Simulation summary

Q: What does v2-sregTM give for the (001) surface of Sc2TaNbGe2 (P-4m2) (7.4 Å film) (remark: doubtful)?
A: The density of electronic states g(E) within roughly 0.2 eV on either side of the Fermi level is 0.982 states/eV per atom.

Q: What does HISS give for tetragonal BaMnRhP2(100) surface (No. 119) (5.9 Å thick film)?
A: The density of electronic states g(E) within roughly 0.2 eV on either side of the Fermi level is 0.180 states/eV per atom, the spin polarisation in the vicinity of the Fermi level is 4.99 % and the maximum atom-resolved spin moment is 3.828 μ_B.